DFT results

cubic FeNi3(111) covered by face-centered cubic platinum(111) by r2SCAN+rVV10 => work of separation 4.62 J/m², shortest distance across 2.40 Å, contact potential 0.601 eV
olivine-type beryllium aluminate (100) covered by hexagonal tantalum diboride (0001), coincidence cell 2 by r2SCAN+rVV10 => shortest distance across 2.35 Å, interface dipole 1.48 eV
anosovite-type tantalum(V) nitride (001) covered by orthorhombic dicalcium silicide (011) by r2SCAN+rVV10 => work of separation 2.17 J/m², shortest distance across 2.30 Å, interface dipole -0.508 eV
tin monosulfide/SiH van der Waals heterostructure by r2SCAN+rVV10 => binding energy 10.0 meV/Å², spacing 2.71 Å, interface dipole 0.0547 eV
indium arsenide (100) covered by bismuth by DFT (r2SCAN) => interface energy 0.556 J/m²
Pnma GdScO3(100) on Fm-3m NaCl(110) by r2SCAN+rVV10 => work of separation 0.943 J/m², shortest distance across 2.16 Å, interface dipole 0.914 eV
Ti3Sn [Pm-3m] by DFT (r2SCAN) => density 5.91 g/cm³, energy above competing phases 41 meV/atom, cohesive energy 4.63 eV/atom, states at Fermi level 0.84 per eV per atom; vs lab value: Ti3Sn (P63/mmc): density 6 g/cm³
hafnium diselenide/germanium monosulfide van der Waals heterostructure by r2SCAN+rVV10 with HSE06 band edges (remark: this method failed a lab check: barrier for holes) => hole barrier from the lower sheet into the upper 0.328 eV
Tl on SiGe(001) by DFT (r2SCAN) => interface energy 0.770 J/m²
hexagonal molybdenum ditelluride (0001) on a monoclinic arsenic telluride (001) substrate, coincidence cell 2 by r2SCAN+rVV10 with HSE06 band edges => valence offset (film less substrate) -0.345 eV, conduction offset (film less substrate) 0.199 eV
cubic ruthenium monosilicide (100) on a trigonal lanthanum oxide (0001) substrate by r2SCAN+rVV10 with HSE06 band edges => valence offset (film less substrate) 2.78 eV, conduction offset (film less substrate) -1.79 eV
triclinic In3AuO6 [P-1] by TASK => calculated excess of the least direct gap over the band gap in TASK 0.10 eV
Fm-3m TiC(100) on Pbcn Rh2S3(100) by r2SCAN+rVV10 (remark: this method failed a lab check: work of separation) => work of separation 1.37 J/m²
cubic vanadium nitride (100) on top of orthorhombic strontium stannate (010) by r2SCAN+rVV10 with HSE06 band edges (remark: this method failed a lab check: a barrier's change between two metals on one substrate) => electron barrier -0.146 eV, hole barrier 3.72 eV
I4/mmm Sm2O2Te(101) on Pnma SrZnO2(100) by r2SCAN+rVV10 => work of separation 1.42 J/m², shortest distance across 1.96 Å, interface dipole -0.303 eV
Fm-3m Au(111) on Fm-3m SrS(100) by r2SCAN+rVV10 => shortest distance across 2.69 Å, interface dipole 2.00 eV
F-43m ZnTe(100) on C2/m GaTe(20-1) by r2SCAN+rVV10 => work of separation 0.206 J/m², shortest distance across 2.85 Å, interface dipole 0.519 eV
rhombohedral molybdenum disulfide (0001) covered by cubic germanium telluride (111) by r2SCAN+rVV10 => work of separation 0.323 J/m², shortest distance across 2.94 Å, interface dipole -0.200 eV
monoclinic arsenic trisulfide (010) covered by cubic Sc3InN(100) by r2SCAN+rVV10 (remark: this method failed a lab check: work of separation) => work of separation 3.26 J/m²
P-4m2 AlInP2(100) [zincblende (110)] on P63/mmc K3As(0001) by r2SCAN+rVV10 => work of separation 0.637 J/m², shortest distance across 2.67 Å, interface dipole 2.30 eV
cubic TiPtSn(100) covered by orthorhombic YCuS2(100) by r2SCAN+rVV10 => work of separation 1.28 J/m², shortest distance across 2.39 Å, interface dipole 0.296 eV
cubic LaRh2(100) on top of orthorhombic Y3TaO7(010) by r2SCAN+rVV10 with HSE06 band edges (remark: this method failed a lab check: a barrier's change between two metals on one substrate) => electron barrier 0.543 eV, hole barrier 4.52 eV
Eu on Ga2AsSb(001) by r2SCAN with HSE06 band edges (remark: this method failed a lab check: a barrier's change between two contacts on one III–V crystal; this method failed a lab check: a barrier's change between two nitrides or other such compounds on Si or Ge) => electron barrier -0.236 eV, hole barrier 0.648 eV
monolayer TiS3 on Pt(100) by r2SCAN+rVV10 (remark: the sheet didn't stay whole) => unrelaxed work of separation 2.11 J/m², spacing 2.17 Å, work function of the contact 5.82 eV, change of vacuum level on adding the sheet -0.937 eV